Simulation summary

β-gallium sesquioxide in C2/m, No. 12, point defect Fe_Ga, Ga site in a shell of 6 O, mean radius 2.00 Å, charge states 0 and -1 with net moments of 5 μB and 4 μB respectively by DFT-r2SCAN (remark: one charge would lose its carrier to a band; this level is far from its measurements) => offset ΔQ of the potential energy curve minima for charge states 0 and -1 1.27 amu^½ Å, ΔR_max between charge states 0 and -1 0.11 Å
bixbyite diindium trioxide, point defect Cu_In, 6-fold O-coordinated In site, mean distance 2.19 Å, total magnetic moment 2 μB for q = 0 and 1 μB for q = -1, metastable configuration for q = 0 by DD-r2SCAN => offset ΔQ of the potential energy curve minima for charge states 0 and -1 2.44 amu^½ Å, ΔR_max between charge states 0 and -1 0.27 Å
beta-trisilicon tetranitride, point defect As_N, N site in a shell of 3 Si, mean radius 1.74 Å, charge states 0 and -1 with net moments of 0 μB and 1 μB respectively by DD-r2SCAN (remark: one charge is never the lowest (negative U)) => offset ΔQ of the potential energy curve minima for charge states 0 and -1 2.63 amu^½ Å, ΔR_max between charge states 0 and -1 0.26 Å
zinc-blende SiGe in F4̄3m, No. 216, point defect Re_Si, ordered compound, not a random alloy, M_tot(q = +1) = 2 μB, M_tot(q = 0) = 1 μB by HISS => offset ΔQ of the potential energy curve minima for charge states +1 and 0 0.84 amu^½ Å, ΔR_max between charge states +1 and 0 0.04 Å
zinc monoxide, point defect V_O, M_tot = 0 μ_B at q = +2, M_tot = 1 μ_B at q = +1 by DD-r2SCAN (remark: one charge is never the lowest (negative U)) => offset ΔQ of the potential energy curve minima for charge states +2 and +1 6.12 amu^½ Å, ΔR_max between charge states +2 and +1 0.37 Å
monoclinic hafnium(IV) oxide, point defect W_Hf, M_tot = 2 μ_B at q = 0, M_tot = 3 μ_B at q = -1 by DFT-r2SCAN => offset ΔQ of the potential energy curve minima for charge states 0 and -1 3.69 amu^½ Å, ΔR_max between charge states 0 and -1 0.31 Å
zinc-blende GaP in F-43m, W on Ga's site, net spin 2 μB at charge +1 and 1 μB at charge 0 by DD-r2SCAN => offset ΔQ of the potential energy curve minima for charge states +1 and 0 1.01 amu^½ Å, ΔR_max between charge states +1 and 0 0.03 Å
wurtzite GaN in P63mc, Pb on Ga's site, net spin 1 μB at charge 0 and 0 μB at charge -1 by HISS => offset ΔQ of the potential energy curve minima for charge states 0 and -1 1.64 amu^½ Å, ΔR_max between charge states 0 and -1 0.24 Å
H_i point defect near the interface of a-HfO₂ on a-InGaZnO₄, 1.0 Å inside a-InGaZnO₄ from interface 1, coordinated by 1 O (q = +1) or by 1 In and 1 Zn (q = -1) by DFT-HSE06 (remark: one site in one model; one charge is only metastable; the glass itself may hold the carrier; this method missed its lab check; includes rebonding) => total mass-weighted displacement, +1/-1 13.4 amu^½ Å
4H-carborundum in P6₃mc, No. 186, Hᵢ–C_Si center, at the k site of Si, total magnetic moment 1 μ_B for q = 0 and 0 μ_B for q = -1 by HISS => offset ΔQ of the potential energy curve minima for charge states 0 and -1 1.11 amu^½ Å, ΔR_max between charge states 0 and -1 0.39 Å
elemental silicon, V_Si–Ge_Si center, M_tot = 0 μ_B at q = +2, M_tot = 1 μ_B at q = +1 by DD-r2SCAN => offset ΔQ of the potential energy curve minima for charge states +2 and +1 2.20 amu^½ Å, ΔR_max between charge states +2 and +1 0.20 Å
hafnium zirconate in Pc, No. 7, point defect Pt_Hf, M_tot = 1 μ_B at q = -5, M_tot = 0 μ_B at q = -6 by DFT-HSE06 (remark: it has rearranged away from the named sites; one charge is never the lowest (negative U); an unsure charge correction) => offset ΔQ of the potential energy curve minima for charge states -5 and -6 3.41 amu^½ Å, ΔR_max between charge states -5 and -6 0.16 Å